MgZr₃ intermetallic (I4/mmm, no. 139), under biaxial strain of +1.5% in the (001) plane, other dimensions fixed by DFT-r2SCAN => calculated band-gap energy 0.0 eV